Simulation summary

dinickel silicide in No. 12 by r²SCAN → mismatch between the filled Ni d states and palladium's 0.22 eV